## ordered Ga0.2Al0.8N (I-4), (1 2 0) surface plane
DFT (r2SCAN) results
surface energy γ: 2.43 J/m²

## ScAl7O12 (R3c), (10-11) surface plane
DFT (r2SCAN) results
surface energy γ: 1.74 J/m²

## GaGe2Sb (I-42d), (1 1 4) surface plane
r²SCAN+rVV10 results
surface energy γ: 0.86 J/m²

## Cs2Mg3S4 (Ibam), (0 0 1) surface plane
r²SCAN+rVV10 results
surface energy γ: 0.37 J/m²

## K2Hf3Pd9As3P4 (P21/m), (1 0 0) surface plane
r²SCAN+rVV10 results
surface energy γ: 0.88 J/m²

## Y2CdGa3Ge (P21/m), (1 1 -3) surface plane
DFT (r2SCAN) results
surface energy γ: 0.83 J/m²

## C53O (R3m), (11-20) surface plane
DFT (r2SCAN) results
surface energy γ: 3.84 J/m²

## KIn3Cr2V2Cl12 (C2), (1 1 1) surface plane
DFT (r2SCAN) results
remark: may be polar
surface energy γ: 0.31 J/m²

## ScTi5N3 (C2/m), (1 0 0) surface plane
DFT (PBEsol) results
surface energy γ: 1.74 J/m²

## ZrPb (Cmcm), (111) surface
DFT (r2SCAN) results
surface energy γ: 0.79 J/m²

## Ca2CuO3 (Immm), (1 1 2) surface plane
DFT (r2SCAN) results
surface energy γ: 1.19 J/m²

## CrWO6 (P-1), (1 0 -2) surface plane, ISPIN = 1
r²SCAN+U+rVV10 results
surface energy γ: 0.33 J/m²

## Mn3Co4Al (I4/mmm), (1 1 2) surface plane
DFT (r2SCAN) results
surface energy γ: 2.32 J/m²

## La2NiHfO6 (P21/c), (11-2) surface
r²SCAN+U results
surface energy γ: 1.27 J/m²

## WONH (P3m1), (0001) surface plane
r²SCAN+rVV10 results
remark: may be polar
surface energy γ: 0.87 J/m²

## GaNb3O9 (Pmc21), (2 1 0) surface plane
DFT (r2SCAN) results
surface energy γ: 0.82 J/m²

## RhAl (P213), (100) surface
DFT (r2SCAN) results
surface energy γ: 2.06 J/m²

## GeSb7 (Pm), (001) surface
DFT (r2SCAN) results
surface energy γ: 0.15 J/m²

## MgRh2IrSnGe (Pnma), (2 1 2) surface plane
DFT (r2SCAN) results
surface energy γ: 1.37 J/m²

## ThTaN3 (Pnma), (1 1 0) surface plane
DFT (r2SCAN) results
surface energy γ: 1.74 J/m²

## BaTa2O6 (P-31m), (10-12) surface plane
DFT (r2SCAN) results
surface energy γ: 0.72 J/m²

## CaY2O4 (Pnma), (0 0 1) surface plane
DFT (r2SCAN) results
surface energy γ: 0.92 J/m²

## Ag7NiAl8Te15I (P1), (0 0 1) surface plane, ISPIN = 1
DFT (r2SCAN) results
surface energy γ: 0.22 J/m²

## FeZr6Br12 (R-3), (0001) surface plane
r²SCAN+rVV10 results
surface energy γ: 0.24 J/m²

## SO2F2 (Fmm2), (1 0 1) surface plane
r²SCAN+rVV10 results
surface energy γ: 0.15 J/m²

## InGaSb2 (Pmc21), (010) surface
r²SCAN+rVV10 results
surface energy γ: 0.52 J/m²

## CuHg2Cd8MoTe8Se4 (Cm), (1 0 0) surface plane
r²SCAN+rVV10 results
remark: may be polar
surface energy γ: 0.35 J/m²

## AgZnTe2 (I-42d), (1 1 2) surface plane
DFT (r2SCAN) results
surface energy γ: 0.17 J/m²

## Sr3LaTi4O12 (Im-3), (1 0 0) surface plane
DFT (r2SCAN) results
surface energy γ: 1.32 J/m²

## TaW2Mo (P1), (2 0 1) surface plane
DFT (r2SCAN) results
surface energy γ: 3.28 J/m²

## Ca2PaN3 (Cmcm), (0 2 1) surface plane
DFT (r2SCAN) results
remark: perhaps lowered by a distortion
surface energy γ: 0.88 J/m²

## Ta2V2C3 (C2/m), (101) surface
DFT (r2SCAN) results
surface energy γ: 2.32 J/m²